Compound  Symmetry  Case  Theory  Remark  Result
TiSiO4  F-43m  V_O (q = 0)  HSE  -  vacancy-induced change in total magnetic moment 0.00 μB
Sn16Cu47Rh  Cm  -  r²SCAN  -  incompressibility 125 GPa
spinel Ga2ZnO4  Fd-3m  -  HSE06 (on a learned potential's structures, which DFT didn't relax again where its forces were small, with any size correction from that potential's own relaxations, and in HSE06's lattice)  -  copper interstitial migration energy along the most favorable pathway (HSE06) 0.202 eV
GdNaCs2Cl6  Fm-3m  -  HSE  -  theoretical E_g 6.33 eV
TiMgBi2O6  R3  (01-12) face  r²SCAN  -  specific surface energy 0.72 J m⁻²
RbErS2  R-3m  -  DD-r2SCANH  4f levels left out  DD-r2SCANH minimum direct gap minus fundamental gap 0.82 eV
Mn3Nb6O11  P-3m1  -  r²SCAN  -  heat of formation -2.38 eV atom⁻¹
chalcopyrite-type BeSiP2  -  -  the study of doping limits (r2SCAN+rVV10, against HSE06's band edges)  -  E_C − E_F at the n-type doping limit -0.37 eV; Fermi-level limit for hole doping, measured upward from the top of the valence band -0.01 eV